DFT results

| Crystal | Space group | Case | Theory | Remark | Result | expt. |
|---|---|---|---|---|---|---|
| intermetallic Ti3W2Zn | No. 123 | - | r2SCAN meta-GGA | - | density of states within about 0.2 eV of the Fermi level 1.123 states/eV per atom | - |
| CuAlTe2 | - | sheet | DFT (PBEsol) | - | ionization potential 4.51 eV | - |
| Ti5C4O | Immm | (001) surface, 7.6 Å film | r2SCAN meta-GGA | - | mean distance to the nearest neighbour 2.053 Å; distance between the film's outermost nuclei 5.999 Å; shortest distance between two atoms 2.009 Å | - |
| intermetallic Pt3Ni5 | No. 123 | - | DFT (PBEsol) | - | density of states within about 0.2 eV of the Fermi level 1.558 states/eV per atom; spin polarisation near the Fermi level -60.39 %; shear modulus (Hill average) 103.7 GPa; Young's modulus (Hill average) 272.6 GPa; elastic constant C11 405.2 GPa; elastic constant C12 158.3 GPa | - |
| Zr3TiAs4 (zirconium titanium arsenide) | No. 156 | neutral arsenic-site vacancy (site 1 of 4), 32-atom cell | r²SCAN+SOC | - | density of states within about 0.4 eV of the Fermi level 0.462 states/eV per atom | - |
| potassium hydrogen selenite | No. 2 | - | HSE06 hybrid DFT | - | calculated widest gap near the Fermi level 5.847 eV; calculated gap between filled and empty levels 5.847 eV | - |
| tantalum | No. 194 | zirconium substitutional (16-fold site), 1 in 36 | DFT (PBEsol) | - | density of states within about 0.4 eV of the Fermi level 0.793 states/eV per atom | - |
| corundum-type indium oxide | - | - | HSE06 hybrid DFT | - | calculated widest gap near the Fermi level 2.732 eV; calculated gap between filled and empty levels 2.732 eV | optical gap = 3.7 eV (corundum (α)) |
| Ti2FePt | P4/mmm | (110) surface, 10.1 Å film | mBEEF | doubtful: it includes the strain energy of another functional's geometry | surface energy 2.23 J/m2 | - |
| LaRuZn | P-62m | (10-10) surface, 6.0 Å film | r²SCAN+rVV10+SOC | - | work function 2.88 eV | - |
| Sn4GeSe5 | No. 79 | - | r2SCAN meta-GGA | without LO-TO splitting | highest zone-center phonon 165 cm-1 | - |
| AcZn2PN4 | I-42m | As substituting for N, 1 in 16 | r²SCAN+D3(BJ)-ATM | - | substitution energy 2.53 eV | - |
| pyrite-type platinum pernitride | - | (001) slab, 12.0 Å film | DFT (PBEsol) | - | work function 5.02 eV | - |
| intermetallic Zr5TiZn6 | No. 65 | (010) slab, 6.9 Å film | r2SCAN meta-GGA | doubtful | density of states within about 0.2 eV of the Fermi level 0.859 states/eV per atom | - |
| AlB2-type manganese diboride | - | zinc on the manganese site, 1 in 8 | HSE06 hybrid DFT | - | substitution energy 2.30 eV | - |
| Ti4Nb2CN5 | No. 12 | (100) slab, 9.1 Å film | HSE06 hybrid DFT | doubtful: it includes the strain energy of another functional's geometry | surface energy 2.61 J/m2 | - |
| TaCu2Al | P4mm | (110) surface, 4.0 Å film | r²SCAN+SOC | - | density of states within about 0.2 eV of the Fermi level 0.688 states/eV per atom | - |
| Ru3Al2B2 | Cmmm | (100) surface, 6.0 Å film | PET-MAD-S 1.6 (machine-learned potential) | - | surface energy 2.64 J/m2 | - |
| intermetallic Rh3CoGa4 | No. 123 | (110) slab, 8.4 Å film | DFT (PBEsol) | - | magnetic moment 0.02 μB/atom | - |
| Zn4SiGeO8 | No. 82 | - | HSE06 hybrid DFT | - | density 4.901 g/cm³; mean distance to the nearest neighbour 1.772 Å; lattice constant a 7.101 Å; lattice constant c 6.588 Å; mean distance from Si to its 4 nearest neighbours 1.642 Å; mean distance from Ge to its 4 nearest neighbours 1.750 Å | - |
| Sr2Ca2Bi2S (strontium calcium bismuth sulfide) | No. 139 | (100) slab, 5.2 Å film | HSE12 | - | ionization potential 3.75 eV | - |
| TaPt | P4/nmm | (110) surface, 14.2 Å film | HSE06 hybrid DFT | - | work function 4.82 eV | - |
| Ga5P3As2 | Imm2 | (100) surface, 7.8 Å film | DFT (PBEsol) | - | surface energy 0.80 J/m2 | - |
| BaScAuTe3 (barium scandium gold telluride) | No. 11 | (110) slab, 11.5 Å film | rev-vdW-DF2 | - | ionization potential 4.41 eV | - |